Simulation summary

Crystal; Space group; System; Method; Remark; Result
the aqueous cleavage of the Ge-H bond of GeH2(GeH3)-H (a cluster model of germanium) by OH⁻ with N(CH3)4⁺; -; 3 further explicit waters, etchant at 1 mol/L, its parts already together, direct path with no adduct; ωB97M-V/C-PCM//B3LYP-D4; "this method missed its lab check; the change with temperature is unreliable; rough, as its top isn't a saddle; ωB97M-V's barriers for Ge and SiGe are far above those from measured etch rates"; log₁₀(k_TST/s⁻¹) per bond (80 °C, [preassociated etchant] = 1 M) -5.8
SiH2F(ads) → SiHF(ads) + H(ads) on the Pt(111) surface; -; -; rev-vdW-DF2; not checked against measurements; ΔEr (each adsorbed species calculated separately) -1.12 eV
a bilayer of SnSSe (Se-Sn-S from the bottom) on ZrSe2 in AbC CbA stacking; -; sites lettered from the bottom, anions in capitals, strained to a common lattice; HSE06-D3(BJ) on r2SCAN+rVV10 geometries; not checked against measurements; ΔV (top vacuum − bottom vacuum) -248.6 mV
second intermediate in the aqueous cleavage of the Si-Ge bond of SiH2(OH)-GeH3 (a cluster model of SiGe) by F⁻ with NH4⁺; -; "3 further explicit waters, etchant at 1 mol/L, its parts already together, associative path; at this point: with the bond broken and a new group on the center"; ωB97M-V/SMD//B3LYP-D4; -; "partial charge on the central Si from IAO population analysis 1.43 e; partial charge on the leaving germanium from intrinsic atomic orbital analysis -0.35 e; Wiberg bond index (WBI) for the new Si-F bond 0.59"
β-Ga2O3; -; Hg substituting for Ga (Hg_Ga), charge 0, spin 1/2, on the Ga site with 6 O at a mean 2.00 Å, about C1 symmetry, nucleus: Hg with 6 O at 2.10 to 2.40 Å, part of the defect and with the most spin; DD-PBE0 on HSE06 geometries; the isotropic part lacks core polarization; "¹⁹⁹Hg isotropic hyperfine coupling constant A_iso -2022 MHz; anisotropic ¹⁹⁹Hg hyperfine constant b (A∥ = a + 2b) -157 MHz"
Ta2O5 in the amorphous state; -; one Kr atom, at one cell's lowest site, centred 2.81 Å from the nearest atom of the undisturbed glass, closest contact Kr to O 2.96 Å; r2SCAN+rVV10; "not checked against measurements; a learned potential made the glass"; "gas insertion energy E_ins (w.r.t. the free gas, negative for binding) 0.10 eV; zero-point correction to the dissolution energy 0.02 eV"
amorphous InGaZnO4 with a low mass density of 4.75 g cm⁻³; -; "H atom (neighbours Ga at 1.62 Å (which has 3 O), Zn at 1.90 Å (3 O); nearest O at 2.66 and 2.79 Å) at an O vacancy holding two H (charge 0; as two H on metals; the missing O was bonded to 1 In and 3 Zn; nearest metals Zn at 1.8 Å, In at 1.9 Å, Zn at 2.0 Å, Zn at 3.2 Å and Zn at 3.2 Å)"; LAK on r2SCAN geometries; "such values missed their lab check, which had only other elements; a learned potential made the glass; includes a lasting rearrangement of the glass"; "C_Q (e²qQ/h) of ²H 0.081 MHz; ηQ 0.06"
a P vacancy near the interface of pseudomorphic In0.5Ga0.5As on InP(001); -; 2.3 Å into the InP from interface 1, at a site bonded to 4 In; HSE06; "one site in one model; a metastable level; this method missed its lab check; includes rebonding"; "vertical transition level relative to the valence band maximum of In0.5Ga0.5As, q = 0 → -1 0.97 eV; relaxation energy after the vertical transition from charge 0 to -1 0.46 eV; vertical transition level relative to the valence band maximum of In0.5Ga0.5As, q = -1 → 0 0.13 eV; relaxation energy after the vertical transition from charge -1 to 0 0.38 eV; mass-weighted displacement ΔQ between charge states 0 and -1 14.2 amu^½ Å"
GaMe3 adsorbed on bare α-Al2O3(1-102); -; coverage 0.82 per nm², intact; HSE06-D3//r2SCAN+rVV10; not checked against measurements; adsorption energy, defined as E(adsorbate/surface) − E(surface) − E(free adsorbate) -1.95 eV
Al(CH3) adlayer on the Al/Cu-terminated (001) surface of η2-CuAl (axis setting b < c < a); -; 1.23 nm² cell; rev-vdW-DF2; -; "work function for an areal density of 8.9 adsorbates per nm² 4.46 eV; average QTAIM (Bader) charge per adsorbate at 8.9 nm⁻² 0.31 e; work function for an areal density of 9.7 adsorbates per nm² 4.37 eV; average QTAIM (Bader) charge per adsorbate at 9.7 nm⁻² 0.33 e; work function for an areal density of 10.6 adsorbates per nm² 4.29 eV; average QTAIM (Bader) charge per adsorbate at 10.6 nm⁻² 0.31 e"
AlH3(N(CH3)3) adsorbed on Al/Sc-terminated Al3Sc(111) precovered with 3.0 (Cp) per nm²; -; 2.03 nm² cell; rev-vdW-DF2; "the surface itself rearranges; may include a further rebuilding of the surface"; "net Bader charge of the adsorbate -0.10 e; ΔΦ (after minus before adsorption) -0.46 eV; highest harmonic wavenumber of the adsorbate 3043 cm-1"
AlN(10-10), with one F on each top Al and one H on each top N; -; "surface F atom (bonded to Al, and to Hf of the adsorbate; accepting an H bond from N; level with the adsorbate-free surface's top heavy atom; one of 2 alike) beside intact adsorbed Hf(NMe2)4, coverage 1.08 per nm²"; PBEsol ΔSCF on r2SCAN+rVV10 geometries; its lab check passed, but had no case like this; EB(F 1s) (adsorbate-free surface E_vac = 0, calibrated to one experimental line) 691.76 eV
single interstitial Ti atom in a-LaAlO3; -; mean over cells' lowest sites; r2SCAN; "not checked against measurements; a learned potential made the glass; charge or spin leaves the guest in some cells; inside a band"; (+1/0) level relative to the valence band maximum 4.31 eV
the reactant complex of the gas-phase ligand exchange Al(CH3)2Cl + SiCl(CH3)3 → Al(CH3)Cl2 + Si(CH3)4; -; singlet; ωB97M-V//ωB97X-D3(BJ); not checked against measurements; H(298 K) − ΣH(free reactants, 298 K) -47.9 kJ mol⁻¹
indium zinc oxide (amorphous, 1 In per 2 Zn); -; "O atom (bonded to 2 In and 1 Zn; 2.68 Å from the defect) at interstitial H (charge -1; as a hydroxyl; nearest metals Zn at 2.4 Å, Zn at 2.4 Å, Zn at 2.4 Å, Zn at 2.4 Å and In at 2.5 Å)"; HSE06 on r2SCAN geometries; "such values missed their lab check; a learned potential made the glass; it may ionize in a larger cell; metals trap two of the electrons, and in HSE06 such forms are almost never as stable as charge +1"; oxygen-17 quadrupolar coupling C_Q 4.92 MHz
zinc-blende AsGa; -; pair made of Sn substituting for Ga and H in an interstitial position (Sn_Ga–H_i), charge +1, spin 1/2, about C3v symmetry, nucleus: As with 3 Ga at 2.47 Å and 1 Sn at 2.60 Å, 2.6 Å from the atom with the most spin, mean of 3 alike; HSE06; "this charge is never the stable one; the isotropic part lacks core polarization; in a test radical the isotropic part was over 25% off the all-electron value"; "principal HFCC A(⁷⁵As), smallest in magnitude -1.11 MHz; ⁷⁵As principal hyperfine coupling constant of intermediate magnitude 3.56 MHz; ⁷⁵As hyperfine principal component Azz (largest in magnitude) 82.7 MHz"
a-Si:H with 10 at.% H (H12Si108 model); -; reaction Si-Si + CH3OH → Si-OCH3 + H-Si of one molecule with one Si-Si bond, at one 2.38 Å bond picked as typical, with the attacked Si bonded to 4 Si, and the leaving Si to 4 Si at angles of 96°, 110° and 131° to the bond; transition-state theory on r2SCAN+rVV10; "not checked against measurements; a learned potential made the glass; other bonds change too; the highest of 2 saddles; no tunnelling or back reaction"; "base-10 logarithm of the ZPE-inclusive rate prefactor in s⁻¹ at 25 °C 15.1; log10 of the rate constant in s⁻¹ from the pre-reaction complex at 400 °C -8.8; base-10 logarithm of the ZPE-inclusive rate prefactor in s⁻¹ at 400 °C 13.4; log10 of the rate constant in s⁻¹ from the pre-reaction complex at 900 °C 0.2; base-10 logarithm of the ZPE-inclusive rate prefactor in s⁻¹ at 900 °C 12.9"
bilayer of H-WSeTe (Te-W-Se from the bottom) on H-WSeTe (Se-W-Te from the bottom) in AbA CbC stacking; -; sites lettered from the bottom, anions in capitals; HSE06-D3(BJ) on r2SCAN+rVV10 geometries; "not checked against measurements; sensitive to the layer spacing, which this method didn't relax"; relative energy with respect to AbA BaB stacking 90.64 meV per unit cell
Ti3SiC2; P63/mmc; Cr on Ti's site, the lowest of the inequivalent sites; RPBE on r2SCAN geometries; -; μ(Cr) 1.16 Bohr magnetons
O vacancy near the interface of SiO2 on polar Al0.25Ga0.75N surfaces; -; 1.0 Å into the amorphous SiO2 from interface 1, the metal face, (0001), of Al0.25Ga0.75N against SiO2, at a site bonded to 1 Al + 1 Si; r2SCAN; "one site in one model; includes a wider rearrangement of the stack; the same calculation in HSE06 missed its lab check"; effective electron correlation energy, U_eff, of the defect in charge state +1 -0.64 eV
aqueous oxidation of the Si-Ge bond of Si(OH)-Ge at a corner of a ten-atom cage cut from silicon and capped with H, as on a (111) face, with Si elsewhere (a cluster model of SiGe) by H2O2; -; 3 further explicit waters, etchant at 1 mol/L, multistep oxidation; ωB97M-V/SMD//B3LYP-D4; "this method missed its lab check; the change with temperature is unreliable; ωB97M-V's barriers for Ge and SiGe are far above those from measured etch rates"; "ΔG‡ at 80 °C (maximum rise in G from the reactants or any prior minimum) 103.2 kJ mol⁻¹; common logarithm of the transition-state theory (TST) rate per bond per second in 1 molar etchant at 80 °C -2.4"
oxidative addition reaction RhCl(PF3) + CH3OH → RhH(CH3O)Cl(PF3) in the gas phase; -; -; ωB97M-V//ωB97X-D3(BJ); this method missed its lab check on activation energies; ΔH‡(298 K) relative to separated reactants on the singlet surface 27.6 kJ mol⁻¹
the aqueous oxidation of the Si-H bond of SiH2(GeH3)-H (a cluster model of SiGe) by peracetic acid with HF; -; 3 further explicit waters, etchant at 1 mol/L, its parts already together, multistep oxidation; ωB97M-V/SMD//B3LYP-D4; this method missed its lab check; "ΔG(separated reactants → reactant complex) at 25 °C 25.5 kJ mol⁻¹; ΔG(separated reactants → intermediate adduct) at 25 °C 101.5 kJ mol⁻¹; ΔG(TS2) vs. separated reactants (H–O forming, Si–H and O–O breaking, 25 °C) 139.6 kJ mol⁻¹; Gibbs free energy of the product complex relative to the separated reactants at 25 °C -395.3 kJ mol⁻¹"
cubic Al2Au; Fm-3m, No. 225; Re substituting for Al (Re_Al), rich limits set by the pure elements or spontaneous vacancies, ignoring other compounds; PBEsol on r2SCAN geometries; "not checked against measurements; a moment differs between the k-meshes"; "solution energy of Re under Au-rich conditions, relative to bulk Re 2.73 eV; solution energy of Re under Al-rich conditions, relative to bulk Re 3.41 eV"
clean Ge-terminated Si(001)-(2×1); -; neutral Pb atom on Si's site, 2.36 nm² cell; r2SCAN+rVV10; this method missed its lab check; "energy change on moving the atom from the ninth to the second layer -0.62 eV; E_seg, 9th → 3rd layer, between dimer rows (negative if favorable) -0.34 eV; E(layer 3, under a dimer row) − E(layer 9) -0.29 eV; E_seg(9→4), inter-row site, negative = favourable -0.27 eV; segregation energy from layer 9 to layer 4 (beneath a dimer row), negative if favorable -0.01 eV; E_seg, 9th → 6th layer (negative if favorable) -0.03 eV"
P3̅m1 HfS2 with Ta at 3.1×10²⁰ cm⁻³ on 2.08% of Hf sites; -; bulk layered crystal, periodic array of neutral dopants, at the undoped r2SCAN+rVV10 lattice, no spin-orbit coupling; LAK on r2SCAN+rVV10 geometries; "not checked against measurements; its carriers are neither clearly free nor bound"; "total moment μ_tot per dopant 0.93 Bohr magnetons; Ta magnetic moment 0.33 Bohr magnetons; magnetic moment on the neighbours of Ta 0.00 Bohr magnetons"
Ge(111):H (1 H per top Ge); -; etch step (*Ge)Si(OH)3 + H2O(g) → *GeH + Si(OH)4(g) (H2O breaking the last Si-Ge back bond), 1.25 nm² cell; RPBE//r2SCAN+rVV10; not checked against measurements; "binding energy of the reactant to the surface (negative if bound) -0.19 eV; E(separated products) − E(separated reactants) -0.90 eV; ΔE_rxn from isolated reactants to adsorbed products (before desorption) -0.73 eV; desorption energy of the gas-phase product -0.16 eV"
α-quartz O2Si; -; pair made of Hf substituting for Si and Na in an interstitial position (Hf_Si–Na_i), charge +1, atom: Hf with 4 O at 1.92 to 1.96 Å, part of the defect; HSE06 ΔSCF on r2SCAN geometries; "such values missed their lab check, which had only other elements; the frozen core may make Hf's shifts 10 to 20% too large"; Hf 4f core-level binding energy shift relative to substitutional Hf on the Si site in charge state 0 0.91 eV
pristine RuAl(110); -; C atom (bonded to 2 H, C and Ru, and to Ru of the surface) of intact adsorbed (2,4-dimethylpentadienyl)(ethylcyclopentadienyl)ruthenium, coverage 1.00 per nm²; r2SCAN+rVV10; partly dissociated, with a bond stretched by over 18%; "minimum bond distance r_min(C–H) 1.09 Å; largest bond length d(C–H) 1.20 Å; length of the C–C bond 1.43 Å; bond distance R(C–Ru) 2.11 Å; length of the C-Ru bond to the substrate 2.22 Å; height along the surface normal, measured from the adsorbate-free slab's topmost heavy atom 2.4 Å"
cubic V; Im-3m, No. 229; in tension along [100], other stresses relaxed; r2SCAN; past the first instability in r2SCAN; transverse strain perpendicular to the loading direction and to [010] at 20% tensile strain -6.1 %
beta-N4Si3; -; pair made of P substituting for Si and a missing N atom (P_Si–v_N), on the N site with 3 Si neighbours at a mean 1.74 Å, net spin 1 μB at charge -1 and 0 μB at charge -2; r2SCAN; "one charge is never the lowest (negative U); this method missed its lab check"; "(-1/-2) level relative to the valence band maximum 3.63 eV; (-1/-2) level's depth below the conduction band minimum 1.36 eV"
a-SiOₓ (x = 1.5, Si44O66 model); -; one N2 molecule, at one cell's bottleneck, in a ring of 6 Si and 6 O atoms, centred 1.96 Å from the nearest atom of the undisturbed glass, closest contact N to O 2.44 Å; r2SCAN+rVV10; "not checked against measurements; the glass is a bond-switching model"; "percolation barrier for permeation through the glass, measured from the free gas 1.63 eV; migration barrier from the lowest-energy site to the highest saddle point on the most favorable path through the glass 1.96 eV; ZPE correction to the permeation barrier 0.06 eV"